First-principles data

| compound | space group | case | theory | remark | result |
|---|---|---|---|---|---|
| a shorted capacitor of wurtzite AlN (0001) between Ti-ended TiN(111) electrodes | - | 12 cation planes thick, rock-salt TiN strained to fit the film, abrupt single-domain model | LDA on r²SCAN+rVV10 geometries | not checked against measurements; sensitive to spin | normal component of the electric field within the film (negative if directed against the polarisation) 0.9 MV/cm |
| solid C6H18SSi2 (SMILES C[Si](C)(C)S[Si](C)(C)C) | - | molecular solid, C2/c, 2 f.u. per primitive cell | rev-vdW-DF2 | - | mean r(Si–S) 2.172 angstrom; mean r(Si–C) 1.879 angstrom; closest intermolecular H···H contact 2.30 angstrom; shortest intermolecular sulfur–hydrogen contact distance 3.05 angstrom; shortest intermolecular carbon–hydrogen contact distance 3.02 angstrom |
| one Ga atom on free-standing graphene with a single C vacancy | - | - | RPBE on r²SCAN+rVV10 geometries | the same calculation in r2SCAN+rVV10 missed its lab check | binding energy at the global-minimum site with respect to the free atom, positive if bound 3.64 eV; transition-state energy for penetration relative to the free atom -1.72 eV; energy of the most strongly bound site measured from the adatom state on the pristine sheet -3.16 eV; saddle-point energy for permeation through the sheet, relative to an adatom on the pristine sheet -1.24 eV |
| a free-standing (110) film of 10 cation layers cut from polar orthorhombic (Pca21) HfO2 | - | polar axis c, bare | r²SCAN+rVV10 | not checked against measurements | specific surface energy (mean of both faces) 2.1 J m-2; energy difference E − E_m (m: bulk monoclinic P21/c phase) 517.9 meV per cation; bulk energy of the parent phase with respect to monoclinic P21/c bulk 44.8 meV per cation; absolute vacuum-level difference between the two surfaces 0.01 eV |
| 2H-MoS2 | P63/mmc | Ti on Mo's site, with the pure elements as reservoirs | HSE | not converged with the cell's size; a hybrid suits this metal reservoir poorly; not checked against measurements | energy of formation for net charge 0 with the electron chemical potential at the VBM -0.41 eV |
| Hf(SH) → Hf + SH (gas phase) | - | - | r²SCAN-D4//ωB97X-D3(BJ) | not checked against measurements; an atom's spin-orbit lowering may be too small; the neutral has a lower form | bond dissociation energy at 0 K 3.83 eV |
| the reaction Ta(CH2)(CH3)* → Ta(CH3)* + CH2* on Al-terminated Al3Ta(110) | - | - | r²SCAN+rVV10//rev-vdW-DF2 | the same calculation in rev-vdW-DF2 missed its lab check; the saddle has no imaginary mode on a rigid slab | activation energy from the adsorbed reactant 1.14 eV |
| isolated La⁰–Hg⁰ atom pair | - | lowest electronic state found, classical scattering, repulsive part of the potential, vs. center-of-mass energy | scalar-relativistic r²SCAN | not checked against measurements | momentum-transfer cross section at 100 eV 5.98 Å²; momentum-transfer cross section at 300 eV 3.91 Å²; momentum-transfer cross section at 1000 eV 2.31 Å²; momentum-transfer cross section at 3000 eV 1.30 Å² |
| ligand dissociation step (cyclo[C(CHCH₃)CHCHCHCH])Ir(CHD)(ad) → cyclo[C(CHCH₃)CHCHCHCH](ad) + Ir(CHD)(ad) on the (211) facet of Ir | - | chd: 1,3-cyclohexadiene | harmonic transition-state theory on rev-vdW-DF2 | this method missed its lab check on barriers; an earlier saddle may be higher; no saddle, and the path may rise further | log10 k_f(200 °C) in s⁻¹ 11.6; log10 k_f(300 °C) in s⁻¹ 11.8; log10 k_f(400 °C) in s⁻¹ 11.9; log10(k_rev/s⁻¹) at 300 °C, per site at unit coverages 5.4 |
| bare NiAl(110) | - | F atom (bonded to W; F-W 1.85 Å) of intact adsorbed WF6, coverage 1.08 per nm² | RPBE ΔSCF on r²SCAN+rVV10 geometries | its lab check passed, but had no case like this; partly dissociated, with a bond stretched by over 18%; may be in another magnetic state; at best metastable, as a reacted form is lower | binding energy E_b of the fluorine 1s level with respect to the Fermi energy after calibration to one experimental line 684.45 eV |
| hydrogenated amorphous silicon carbide (SiC:H) with 42% H (modelled as Si40C44H60) | - | one NO molecule, at one cell's bottleneck, in a ring of 9 Si and 9 C atoms, centred 1.74 Å from the nearest atom of the undisturbed glass, closest contact O to H 1.89 Å, at the transition state | r²SCAN+rVV10 | the glass is a bond-switching model; the search can miss sites where the gas takes an electron or reacts; for the intact gas, which may also react with the glass; the gas is partly an ion, which semilocal DFT favours; the barrier is only a lower bound for its path; a lower path may be missing | molecular Bader charge -0.37 e; integrated spin density on the molecule divided by the free-molecule value 0.94; bond distance within the molecule 1.202 angstrom; maximum host-atom displacement 0.48 angstrom; ΔE_strain of the amorphous host 0.46 eV |
| amorphous Ga2O3 | - | H atom (neighbours Ga at 1.61 Å (which has 3 O), Ga at 2.16 Å (3 O); nearest O at 2.60 and 2.69 Å) at an O vacancy holding one H (charge 0; as H on metal; the missing O was bonded to 3 Ga; nearest metals Ga at 1.8 Å, Ga at 1.9 Å, Ga at 2.1 Å, Ga at 3.1 Å and Ga at 3.3 Å) | r²SCAN | not checked against measurements; a learned potential made the glass; this form is never the stable one in HSE06 | ¹H isotropic hyperfine coupling constant 111 MHz; smallest-magnitude principal value of the ¹H hyperfine tensor 98.0 MHz; ¹H hyperfine coupling tensor principal component (intermediate in magnitude) 100 MHz; ¹H A-tensor principal value (largest by absolute value) 133 MHz |